DFT results

With TASK, we obtain for V_Ga near the Al2O3/(0001)-oriented GaN interface (0.8 Å into the GaN from interface 1, the Ga face, (0001), of GaN against Al2O3) (remark: one site in one model; the defect moves or rebonds away from this site; includes a wider rearrangement of the stack; the same calculation in HSE06 missed its lab check) an ε(+3/+2) − E_VBM, GaN of 1.11 eV, an ε(+2/-1) − E_VBM, GaN of 1.13 eV and an ε(+2/-2) − E_VBM, GaN of 1.19 eV.